First-principles data

MgZnSSe [Pm], -0.8% biaxial strain in the (001) plane | PET-MAD-S 1.6+D3(BJ) (machine-learned potential) | strain energy Es: 1.018 meV per atom | mean in-plane stress (negative in compression): -0.913 GPa
monoclinic PtZrS3Se [No. 6] | vdW-DF-cx | volume: 20.8 Å3/atom
monoclinic CoCaS2O8 [No. 12], +0.5% uniaxial deformation along [100] | HSE06 | volume: 12.6 Å3/atom
cubic PbY3B [No. 221] | PET-OMat-S (machine-learned potential) | lowest zone-center optical phonon frequency (negative if imaginary): 72.42 cm⁻¹
tetragonal Cu4Ni5Rh [No. 123] | PBEsol+SOC | density of states within about 0.2 eV of the Fermi energy: 1.391 states/eV per atom | largest on-site spin moment: 0.423 Bohr magnetons | magnitude of the largest atomic orbital magnetic moment: 0.030 Bohr magnetons
rhombohedral Mn2Na2NiO6 [No. 146] | PET-OMat-S+D3(BJ) (machine-learned potential) | shear modulus (VRH average): 50.76 GPa | Young's modulus (Voigt–Reuss–Hill average): 129.8 GPa | VRH Poisson's ratio: 0.279 | vL (polycrystal): 6.237 km/s | vt (polycrystal): 3.454 km/s | Debye temperature derived from elastic moduli: 514.8 K
tetragonal MoCrV2 [No. 123] | MS-B86bl | density of states within about 0.2 eV of the Fermi energy: 0.845 states/eV per atom | average vF: 5.155 10⁵ m/s
TiCoNiAl [P4222] | HSE06 (remark: doubtful: it includes the strain energy of another functional's geometry) | energy per atom referenced to the F-43m atomic arrangement: 353.3 meV per atom
CrMn8 [I4/mmm], on the lattice of CrNi8 | GAM (remark: doubtful: a missing or small moment may come from starting with too little spin, or none) | density of states within about 0.2 eV of the Fermi energy: 1.553 states/eV per atom
LaPtIn4Ga2 [P4/mmm], +3% biaxial strain in the (001) plane | r2SCAN | theoretical band gap: 0.00 eV
orthorhombic CFN [No. 44] | HSE03 (remark: doubtful) | harmonic mean of the directional hole effective masses: 4.059 m_e
μ-Co6Nb7 | r2SCAN | formation enthalpy: -0.09 eV atom⁻¹
cadmium iodide, ultrathin sheet | MS2 | ionization energy: 6.59 eV
orthorhombic PtFeB2 [No. 38], at the lattice parameters of FeCoB2 | r2SCAN+rVV10 | magnetic moment per atom: 0.28 μB/atom
L12 Rh3V, (001) biaxial strain, ε = -1.6% | r2SCAN+rVV10 | theoretical band gap: 0.00 eV
SnPb3STe3 [P3m1] | mBEEF (remark: doubtful: this method may have relaxed the cell to another structure than the given one) | me*: 0.94 m_e